Calculated properties

Crystal & System & Theory & Remark & ΔE$_{seg}$,FS from substitutional bulk Cu, solute in as-cleaved position, negative if bound [eV] \\
\hline
chlorine solute at the Σ7 CSL symmetric tilt boundary (321)[-111] in fcc copper & one segregated atom for every 0.96 nm² of boundary & r2SCAN & not checked against measurements & -3.62 \\